{"formula": "Ga2Al2PAs3", "sg": "P-4m2", "case": "+1% biaxial strain in the (001) plane, other dimensions held", "xc": "PET-OMAD-S (machine-learned potential)", "elastic strain energy [meV atom⁻¹]": 2.116, "half-trace of the in-plane stress tensor (compression negative) [GPa]": 1.497}
{"formula": "MnFe3", "sg": "P4/mmm, No. 123", "case": "(100) plane strained biaxially by +2%", "xc": "MEAM (force field)", "elastic strain energy [meV atom⁻¹]": 6.149, "half-trace of the in-plane stress tensor (compression negative) [GPa]": 4.131}
{"formula": "MgScS2I", "sg": "I-4m2, No. 119", "case": "(001) plane strained biaxially by +1.5%", "xc": "r²SCAN", "elastic strain energy [meV atom⁻¹]": 1.894, "half-trace of the in-plane stress tensor (compression negative) [GPa]": 0.775}
{"formula": "ordered W0.5Mo0.5S0.25Se1.75", "sg": "Cm, No. 8", "case": "(100) plane strained biaxially by +0.75%", "xc": "CHGNet 0.3.0+D3(BJ) (machine-learned potential)", "elastic strain energy [meV atom⁻¹]": 1.695, "half-trace of the in-plane stress tensor (compression negative) [GPa]": 1.742}
{"formula": "CdZnIn4O8", "sg": "F-43m", "case": "+0.75% uniaxial strain along [001]", "xc": "PBE", "elastic strain energy [meV atom⁻¹]": 0.214, "uniaxial stress (tension positive) [GPa]": 0.734}
{"formula": "Cs4InNbBr12", "sg": "R-3m, No. 166", "case": "uniaxial strain ∥ [11-20]: -0.8%", "xc": "PBE", "elastic strain energy [meV atom⁻¹]": 0.104, "uniaxial stress (tension positive) [GPa]": -0.075}
{"formula": "ZrCl4", "sg": "P2/c", "case": "-2.4% uniaxial strain along [100]", "xc": "LDA", "elastic strain energy [meV atom⁻¹]": 0.957, "uniaxial stress (tension positive) [GPa]": -0.515}
{"formula": "SnSSe", "case": "two-dimensional (2D) nanosheet, biaxially strained in plane by +1%", "xc": "PBEsol", "elastic strain energy [meV atom⁻¹]": 1.872, "mean in-plane stress (σxx + σyy)/2 (negative in compression) [N/m]": 0.787}